compound  space group  functional  result
Cs2CdO2  C2/m  r2SCAN+rVV10  mean Bader basin volume (Cs) 35.7 Å³; mean Bader basin volume (Cd) 24.9 Å³; mean Bader basin volume (O) 17.4 Å³
Ag1 O8 Pd1 S2  C2/m  HSE06  calculated least direct gap 1.31 eV
vanadium aluminum germanide (V12AlGe3)  Pmmm  r²SCAN  electrons per atom (filled shells, Ge 4p) 3.3; band centre from the Fermi level (filled shells, Ge 4p) -3.62 eV
NbVFe  Imma  r²SCAN  states at the Fermi level per eV per atom of its element (Nb 4d) 0.75; states at the Fermi level per eV per atom of its element (V 3d) 0.83; states at the Fermi level per eV per atom of its element (Fe 3d) 0.60
O14 P4 Sn1 V2  P1  r2SCAN+U shifted to the HSE06 gap  refractive index at long wavelengths 1.77; electronic permittivity 3.12; refractive index at 589 nm 1.80; birefringence at long wavelengths 0.061; birefringence at 589 nm 0.071; Abbe number 34
As2 Ni7 Te1  I4/mmm  r²SCAN  resistivity times mean free path along worst axis 45.5 ×10⁻¹⁶ Ω m²
YPdZnGa2 intermetallic  I-4m2  r²SCAN  volume 18.1 Å³ per atom
Cl8 H2 Sb1 Tl1  P-1  r2SCAN+rVV10  calculated least direct gap with spin-orbit coupling 2.48 eV
KNa3Ag2P2  Pm  r²SCAN  distance to the next valence band 0.07 eV
Y2WO6  P2/c  GW (G₀W₀@r2SCAN)  calculated least direct gap 5.30 eV; quasiparticle weight at valence top 0.76; quasiparticle weight at conduction bottom 0.80; calculated band gap with spin-orbit coupling 5.20 eV; calculated least direct gap with spin-orbit coupling 5.20 eV
C3 Nb2 Si3 V4  C2/c  r²SCAN  states at the Fermi level 0.57 per eV per atom
Pt6InGa  P4/mmm  r²SCAN  mean interband ε2 from 800 to 2500 nm 26
Cd2UOsO8  Cmmm  HSE06  calculated least direct gap 1.55 eV; calculated band gap with spin-orbit coupling 1.44 eV; calculated least direct gap with spin-orbit coupling 1.58 eV
zinc rhodium fluoride (ZnRhF6)  R-3  r²SCAN  mean spins with what they induce (Rh) 1 μB
tantalum niobium indium carbide (TaNbInC)  P-3m1  r²SCAN  interband ε2 (3 eV) 20; interband ε2 (5 eV) 12
La3Ag4Ga2 intermetallic  C2/m  r²SCAN  elastic constant (C44) 19.6 GPa; elastic constant (C55) 19.3 GPa; elastic constant (C66) 16.8 GPa; elastic constant (C15) -15.1 GPa; elastic constant (C25) -10.7 GPa; elastic constant (C35) -14.6 GPa
Pd3Al2 intermetallic  P63/mmc  r²SCAN  volume 16.2 Å³ per atom
gold protactinium iodide (AuPaI6)  P-1  r2SCAN+rVV10  mean Bader basin volume (Au) 27.9 Å³; mean Bader basin volume (Pa) 20.7 Å³; mean Bader basin volume (I) 46.4 Å³
chromium neptunium molybdenum oxide (CrNpMoO6)  P-31c  r2SCAN+U  magnetisation 0.77 T
nickel plutonium oxide (NiPu2O8)  C2/m  r²SCAN  nearest neighbours (Pu–O) 1.85 Å; nearest neighbours (Ni–O) 1.94 Å
Au2GaSn8 intermetallic  C2/m  r²SCAN  permittivity at 633 nm (ε1) -27; permittivity at 633 nm (ε2) 20
FrIn(SeO4)2  P-3  r²SCAN  field gradient Vzz (Fr) 14.1 ×10²¹ V/m²; field gradient's asymmetry (Fr) 0.00; field gradient Vzz (In) -1.67 ×10²¹ V/m²; field gradient's asymmetry (In) 0.00; quadrupole coupling size (In) 31.1 MHz; highest NQR line (In) 5.18 MHz
Sr2Pt2Zn intermetallic  Immm  r²SCAN  energy of formation -0.84 eV per atom
ZrBi intermetallic  P4/nmm  r2SCAN+rVV10  nearest neighbours (Zr–Bi) 3.01 Å